First-principles data

a-InGaZnO (In:Ga:Zn = 1:3:2), In atom (bonded to 6 O at 2.12 to 2.36 Å), no defects, quench #2
functional: r2SCAN
remark: such values missed their lab check, which had only other elements; a learned potential made the glass
C_Q(¹¹⁵In): 164 MHz
quadrupolar asymmetry parameter ηQ: 0.52

a-InGaZnO (In:Ga:Zn = 1:1:2), In atom (bonded to 6 O at 2.05 to 2.48 Å), no defects, quench #5
functional: r²SCAN with semicore states
remark: such values missed their lab check, which had only other elements; a learned potential made the glass
C_Q(¹¹⁵In): 81 MHz

a-InGaZnO (In:Ga:Zn = 3:1:2), In atom (neighbours O at 2.18, 2.18, 2.23, 2.25, 2.25 and 2.32 Å; nearest metal Ga at 3.05 Å; 2.59 Å from the defect) at interstitial H (charge +1; as a hydroxyl; nearest metals In at 2.6 Å, In at 2.6 Å, In at 2.7 Å, In at 3.1 Å and In at 3.3 Å)
functional: LAK on r²SCAN geometries
remark: such values missed their lab check, which had only other elements; a learned potential made the glass
C_Q(¹¹⁵In): 118 MHz
quadrupolar asymmetry parameter ηQ: 0.60

a-InGaZnO (In:Ga:Zn = 2:1:1), In atom (with a share of the trapped electrons; neighbours O at 2.17, 2.30, 2.33, 2.36 and 2.43 Å; nearest metal Ga at 2.76 Å; 2.96 Å from the defect) at interstitial H (charge -1; as a hydroxyl; nearest metals Zn at 2.5 Å, Ga at 2.8 Å, In at 2.8 Å, In at 3.0 Å and In at 3.0 Å)
functional: r2SCAN
remark: such values missed their lab check, which had only other elements; a learned potential made the glass; it may ionize in a larger cell; metals trap two of the electrons, and in HSE06 such forms are almost never as stable as charge +1
C_Q(¹¹⁵In): -240 MHz
quadrupolar asymmetry parameter ηQ: 0.42

amorphous In-Ga oxide (In:Ga = 3:1), In atom (bonded to 5 O at 2.09 to 2.27 Å), defect-free, quenched sample 1
functional: r²SCAN with semicore states
remark: such values missed their lab check, which had only other elements; a learned potential made the glass
C_Q(¹¹⁵In): -198 MHz

amorphous In-Ga-Zn oxide (In:Ga:Zn = 2:1:2), In atom (neighbours O at 2.11, 2.18, 2.18, 2.39, 2.40 and 2.44 Å; nearest metal Zn at 3.06 Å; 2.57 Å from the defect) at an O vacancy (charge +2; the missing O was bonded to 2 In, 1 Ga and 1 Zn; nearest metals Ga at 2.1 Å, Zn at 2.4 Å, In at 2.4 Å, In at 2.6 Å and Ga at 3.2 Å)
functional: LAK on r²SCAN geometries
remark: such values missed their lab check, which had only other elements; a learned potential made the glass
C_Q(¹¹⁵In): -267 MHz
quadrupolar asymmetry parameter ηQ: 0.70

low-density non-crystalline InGaZnO₄ (mass density 4.75 g/cm³), In atom (bonded to 5 O at 2.08 to 2.31 Å), no defects, quench #4
functional: r2SCAN
remark: such values missed their lab check, which had only other elements; a learned potential made the glass
C_Q(¹¹⁵In): 285 MHz
quadrupolar asymmetry parameter ηQ: 0.57

amorphous ternary oxide containing indium and zinc in a mole ratio of 1 to 5, In atom (bonded to 5 O; 3.21 Å from the defect) at interstitial H (charge -1; as a hydroxyl; nearest metals Zn at 2.3 Å, Zn at 2.3 Å, Zn at 2.6 Å, Zn at 2.7 Å and Zn at 2.9 Å)
functional: LAK on r²SCAN geometries
remark: such values missed their lab check, which had only other elements; a learned potential made the glass; it may ionize in a larger cell; metals trap two of the electrons, and in HSE06 such forms are almost never as stable as charge +1; the sign means little, as η is near 1
C_Q(¹¹⁵In): -125 MHz

a-InGaZnO (In:Ga:Zn = 4:2:3), In atom (with a share of the trapped electrons; neighbours O at 2.11, 2.15, 2.27 and 2.45 Å; nearest metal Ga at 2.71 Å; 1.77 Å from the defect) at an O vacancy holding one H (charge -1; as H on metal; the missing O was bonded to 1 In, 1 Ga and 1 Zn; nearest metals Ga at 1.4 Å, In at 1.8 Å, Zn at 2.2 Å, In at 3.2 Å and Zn at 3.3 Å)
functional: LAK on r²SCAN geometries
remark: such values missed their lab check, which had only other elements; a learned potential made the glass; it may ionize in a larger cell; metals trap two of the electrons, and in HSE06 such forms are almost never as stable as charge +1
C_Q(¹¹⁵In): -401 MHz
quadrupolar asymmetry parameter ηQ: 0.20

amorphous ternary oxide containing indium and gallium in a mole ratio of 1 to 1, In atom (bonded to 5 O; to 6 O without the defect; 2.20 Å from the defect) at an O vacancy (charge +2; the missing O was bonded to 2 In and 1 Ga; nearest metals In at 2.2 Å, In at 2.2 Å, Ga at 2.3 Å, Ga at 3.5 Å and Ga at 3.5 Å)
functional: LAK on r²SCAN geometries
remark: such values missed their lab check, which had only other elements; a learned potential made the glass
C_Q(¹¹⁵In): 350 MHz

amorphous In-Ga-Zn oxide (In:Ga:Zn = 5:1:6), In atom (neighbours O at 2.09, 2.18, 2.24, 2.26 and 2.33 Å; H at 1.87 Å; nearest metal In at 3.06 Å; 1.87 Å from the defect) at an O vacancy holding two H (charge 0; as two H on metals; the missing O was bonded to 3 In; nearest metals In at 2.0 Å, In at 2.4 Å, In at 2.5 Å, In at 2.6 Å and In at 3.1 Å)
functional: HSE06 on r²SCAN geometries
remark: such values missed their lab check, which had only other elements; a learned potential made the glass; includes a lasting rearrangement of the glass
C_Q(¹¹⁵In): -188 MHz
quadrupolar asymmetry parameter ηQ: 0.63

amorphous In2O3, In atom (with a share of the trapped electrons; neighbours O at 2.11, 2.11, 2.17 and 2.22 Å; nearest metal In at 3.11 Å; 1.99 Å from the defect) at an O vacancy (charge 0; the missing O was bonded to 4 In; nearest metals In at 2.0 Å, In at 2.0 Å, In at 2.4 Å, In at 2.7 Å and In at 4.0 Å)
functional: r2SCAN
remark: such values missed their lab check, which had only other elements; a learned potential made the glass; it may ionize in a larger cell; the sign means little, as η is near 1
C_Q(¹¹⁵In): -77 MHz
quadrupolar asymmetry parameter ηQ: 0.97

amorphous ternary oxide containing indium and zinc in a mole ratio of 1 to 2, In atom (bonded to 6 O; 3.31 Å from the defect) at an O vacancy (charge +2; the missing O was bonded to 4 In; nearest metals In at 2.4 Å, In at 2.4 Å, In at 2.5 Å, In at 2.7 Å and Zn at 3.0 Å)
functional: LAK on r²SCAN geometries
remark: such values missed their lab check, which had only other elements; a learned potential made the glass; the structure isn't a minimum in HSE06
C_Q(¹¹⁵In): 158 MHz

amorphous ternary oxide containing indium and zinc in a mole ratio of 1 to 1, In atom (bonded to 6 O at 2.09 to 2.28 Å), no defects, quench #3
functional: LAK on r²SCAN geometries
remark: such values missed their lab check, which had only other elements; a learned potential made the glass; the sign means little, as η is near 1
C_Q(¹¹⁵In): -120 MHz

a-InGaZnO (In:Ga:Zn = 1:1:4), In atom (bonded to 5 O; 3.40 Å from the defect) at an O vacancy holding two H (charge +2; as one H on metal and a hydroxyl; the missing O was bonded to 1 In and 3 Zn; nearest metals Zn at 1.9 Å, Zn at 2.0 Å, Zn at 2.4 Å, In at 2.6 Å and Ga at 3.1 Å)
functional: r2SCAN
remark: such values missed their lab check, which had only other elements; a learned potential made the glass
C_Q(¹¹⁵In): -275 MHz
quadrupolar asymmetry parameter ηQ: 0.25

a-InGaZnO (In:Ga:Zn = 4:1:1), In atom (bonded to 6 O at 2.12 to 2.39 Å), no defects, quench #4
functional: LAK on r²SCAN geometries
remark: such values missed their lab check, which had only other elements; a learned potential made the glass
C_Q(¹¹⁵In): 220 MHz

a-InGaZnO (In:Ga:Zn = 5:1:3), In atom (bonded to 5 O; to 6 O without the defect; 2.68 Å from the defect) at an O vacancy (charge 0; the missing O was bonded to 2 In and 2 Zn; nearest metals Zn at 1.7 Å, Zn at 1.8 Å, In at 2.4 Å, In at 2.7 Å and Zn at 2.7 Å)
functional: r2SCAN
remark: such values missed their lab check, which had only other elements; a learned potential made the glass; the sign means little, as η is near 1
C_Q(¹¹⁵In): -216 MHz
quadrupolar asymmetry parameter ηQ: 0.91

amorphous ternary oxide containing indium and gallium in a mole ratio of 2 to 1, In atom (with a share of the trapped electrons; neighbours O at 2.10, 2.18 and 2.40 Å; H at 2.11 Å; nearest metal In at 2.82 Å; 1.4 Å from the defect) at an O vacancy holding one H (charge -1; as H on metal; the missing O was bonded to 2 In and 1 Ga; nearest metals In at 1.4 Å, In at 1.9 Å, Ga at 2.2 Å, In at 3.4 Å and In at 3.4 Å)
functional: LAK on r²SCAN geometries
remark: such values missed their lab check, which had only other elements; a learned potential made the glass; metals trap two of the electrons, and in HSE06 such forms are almost never as stable as charge +1
C_Q(¹¹⁵In): -363 MHz
quadrupolar asymmetry parameter ηQ: 0.50

amorphous ternary oxide containing indium and zinc in a mole ratio of 2 to 1, In atom (bonded to 5 O at 2.09 to 2.29 Å), no defects, quench #2
functional: HSE06 on r²SCAN geometries
remark: such values missed their lab check, which had only other elements; a learned potential made the glass
C_Q(¹¹⁵In): -117 MHz

a-InGaZnO (In:Ga:Zn = 1:3:6), In atom (bonded to 6 O; 3.78 Å from the defect) at an O vacancy holding one H (charge -1; as H on metal; the missing O was bonded to 1 In, 1 Ga and 2 Zn; nearest metals Ga at 1.9 Å, Zn at 2.0 Å, Zn at 2.3 Å, In at 2.9 Å and Zn at 3.5 Å)
functional: LAK on r²SCAN geometries
remark: such values missed their lab check, which had only other elements; a learned potential made the glass; it may ionize in a larger cell; metals trap two of the electrons, and in HSE06 such forms are almost never as stable as charge +1; the sign means little, as η is near 1
C_Q(¹¹⁵In): 191 MHz

a-InGaZnO (In:Ga:Zn = 3:1:1), In atom (bonded to 6 O at 2.08 to 2.54 Å), no defects, quench #3
functional: r2SCAN
remark: such values missed their lab check, which had only other elements; a learned potential made the glass
C_Q(¹¹⁵In): -204 MHz
quadrupolar asymmetry parameter ηQ: 0.61

amorphous In-Zn oxide (In:Zn = 5:1), In atom (bonded to 6 O; 3.17 Å from the defect) at interstitial H (charge -1; as a hydroxyl; nearest metals In at 2.6 Å, In at 2.7 Å, In at 2.8 Å, In at 2.9 Å and In at 2.9 Å)
functional: HSE06 on r²SCAN geometries
remark: such values missed their lab check, which had only other elements; a learned potential made the glass; it may ionize in a larger cell; metals trap two of the electrons, and in HSE06 such forms are almost never as stable as charge +1; includes a lasting rearrangement of the glass
C_Q(¹¹⁵In): -251 MHz

amorphous In-Ga-Zn oxide (In:Ga:Zn = 10:1:1), In atom (bonded to 5 O; 3.09 Å from the defect) at interstitial H (charge -1; as a hydroxyl; nearest metals In at 2.6 Å, Ga at 2.7 Å, In at 2.7 Å, In at 3.1 Å and Zn at 3.2 Å)
functional: HSE06 on r²SCAN geometries
remark: such values missed their lab check, which had only other elements; a learned potential made the glass; metals trap two of the electrons, and in HSE06 such forms are almost never as stable as charge +1; includes a lasting rearrangement of the glass
C_Q(¹¹⁵In): 152 MHz

amorphous ternary oxide containing indium and zinc in a mole ratio of 1 to 3, In atom (bonded to 6 O; 3.69 Å from the defect) at an O vacancy holding one H (charge +1; as H on metal; the missing O was bonded to 2 In and 2 Zn; nearest metals Zn at 1.8 Å, Zn at 2.3 Å, In at 2.5 Å, In at 2.6 Å and Zn at 2.8 Å)
functional: HSE06 on r²SCAN geometries
remark: such values missed their lab check, which had only other elements; a learned potential made the glass
C_Q(¹¹⁵In): -162 MHz

a-InGaZnO (In:Ga:Zn = 2:2:1), In atom (bonded to 6 O at 2.13 to 2.51 Å), no defects, quench #8
functional: r2SCAN
remark: such values missed their lab check, which had only other elements; a learned potential made the glass
C_Q(¹¹⁵In): -138 MHz
quadrupolar asymmetry parameter ηQ: 0.23

amorphous In-Ga-Zn oxide (In:Ga:Zn = 1:4:1), In atom (bonded to 4 O at 2.07 to 2.16 Å), defect-free, quenched sample 2
functional: r²SCAN with semicore states
remark: such values missed their lab check, which had only other elements; a learned potential made the glass
C_Q(¹¹⁵In): 222 MHz